r2SCAN+rVV10 gives Rb2Cu2TiS4 (P42/mcm) a magnetization M of 0.0 μB per atom.

HSE06 predicts that PbGeF8 (#12) has a calculated E_gap of 4.8 eV.

r2SCAN+U gives MnOsF7 (#156) a ρ_calc of 4.29 g/cm^3.

Experimentally, EuSe (Fm-3m) has a formation enthalpy of -450.4 kJ/mol (298.15 K, derived from mean atomisation enthalpy, Knudsen effusion mass spectrometry). r2SCAN+rVV10 predicts that CsCl-type europium(II) selenide has a formation energy of -2.1 eV atom⁻¹.